When monoclinic NaCrHfTe₄ [Cm, No. 8] (spins ferromagnetic) is calculated with PBEsol, the largest spin moment on one atom is 2.992 μB.